Calculated properties

Task: estimate the SCAN result for alpha-germanium monotelluride.
Answer: bulk elastic modulus 41 GPa
Experiment gives it a bulk modulus of 49.9 GPa.

Q: What does r²SCAN give for Zr2Ru5Si3 [Cmc21]?
A: The bulk elastic modulus is 225 GPa.

Q: What does SCAN give for B1 lithium fluoride?
A: The bulk elastic modulus is 80 GPa.
Experimentally, it has a bulk modulus of 67.1 GPa (rocksalt, 293 K).

Q: What does r²SCAN give for RhV8 [I4/mmm, No. 139]?
A: The bulk elastic modulus is 205 GPa.